crystal, symmetry, system, method, remark, result, experiment
PbSSeZn, "P3m1, no. 156", -1.5% uniaxial strain along [0001], rev-vdW-DF2, without LO-TO splitting, highest phonon wavenumber at q = 0 (without LO–TO splitting) 237 cm⁻¹, -
ordered W0.5Mo0.5S2, -, ultrathin sheet, DFT-PBE, -, electron affinity (EA) 4.10 eV, -
silver antimony diselenide (AgSbSe2), "P3m1, no. 156", at 6 GPa, DFT-PBEsol, -, lattice parameter along the a axis 4.556 angstrom; c lattice constant 5.720 angstrom; density 6.259 g/cm³; avg. NN distance r_NN 2.574 angstrom; minimum first-shell coordination distance d_min of Ag 2.602 angstrom; d_max from Ag to its first coordination shell 2.643 angstrom, "AgSbSe2 (halite, Fm-3m) at ambient pressure: density 6.6 g/cm³"
O8Si3Zr, "P3, no. 143", +0.8% uniaxial strain along [0001], HSE06@PBE, -, "theoretical direct gap E_g,dir 6.771 eV", -
Al3Ga2InN6, "Cm, no. 8", -0.5% uniaxial strain along [001], PET-OMAD-S (machine-learned potential), -, average volume per atom 11.5 A^3/atom, -
ordered GaTe0.5Se0.5, "Cm, no. 8", +4.5% shear strain between [100] and [010], DFT (LDA), -, N(E) within ~0.2 eV of E_F 0.019 states/eV per atom; strain energy 3.982 meV per atom; shearing stress 1.073 GPa, -
BC2Nb, "R3m, no. 160", on the lattice of BVC2, revPBE, -, theoretical energy band gap 0.00 eV, -
tungsten(IV) sulfide (WS2), "P6_3/mmc, no. 194", +1.2% biaxial strain in the (0001) plane, MS2, -, "theoretical direct gap E_g,dir 1.732 eV", "unstrained WS2 (P63/mmc): smallest direct gap 2.0 eV (300 K, A exciton transition energy, exciton binding not added)"
ordered BeCdSe1.5Te0.5, "P3m1, no. 156", -, DFT-PBEsol, -, lowest optical phonon frequency at Γ (imaginary shown as negative) 25.73 cm⁻¹, -
niobium monoarsenide (NbAs), "I4_1md, no. 109", -, DFT-PBE, -, shear modulus (VRH average) 89.26 GPa; Young's modulus E in the Hill approximation 226.5 GPa; elastic constant C11 269.5 GPa; elastic constant C12 140.0 GPa; elastic constant C13 111.2 GPa; elastic constant C33 219.2 GPa, -
gallium mononitride (GaN), -, -, DFT-HSE06, -, theoretical energy band gap 3.24 eV, band gap 3.39 eV (300 K)
ordered Sn0.5Ge0.5O2, "Pnc2, no. 30", -, DFT-PBEsol, -, lowest optical phonon frequency at Γ (imaginary shown as negative) 150.4 cm⁻¹; one-third of the trace of the high-frequency dielectric tensor 4.788; zero-frequency electronic refractive index (directional average) 2.188, -
LiNbO3-type ZnSnO3, R3c, +2% uniaxial strain along [11-20], DFT-PBEsol, -, theoretical energy band gap 1.12 eV, unstrained ZnSnO3 (R3c): band gap 3.4 eV
Hf2Zr2C3N, R3m, +2% uniaxial strain along [0001], SCAN, -, N(E) within ~0.2 eV of E_F 0.157 states/eV per atom, -
tetragonal perovskite barium metatitanate, -, -, DFT-PBEsol, -, lowest optical phonon frequency at Γ (imaginary shown as negative) -107.3 cm⁻¹; one-third of the trace of the high-frequency dielectric tensor 6.280; zero-frequency electronic refractive index (directional average) 2.506; extraordinary minus ordinary refractive index -0.134, "electronic permittivity 5.4, refractive index 2.4 (average index), size of the birefringence 0.056 (single crystal, at 546 nm, 298 K)"
ordered LiTa0.5Nb0.5O3, "R-3, no. 148", -, PW91, doubtful: it includes the strain energy of another functional's geometry, ΔH_f -2.68 eV per atom, -